Computed values

| compound | symmetry | theory | remark | E_f [eV atom⁻¹] |
|---|---|---|---|---|
| Fe3Mo | Pm-3n, cubic | LAK | doubtful | 0.26 |